{"compound": "TaWS₄", "space_group": "No. 187", "method": "rev-vdW-DF2", "volume [Å³ per atom]": 18.6}